Calculated properties

r2SCAN run on Ni2ZnSi [Fm-3m] finished: reflectance (450 nm) = 43 %, reflectance (550 nm) = 30 %, reflectance (633 nm) = 39 %, reflectance (650 nm) = 41 %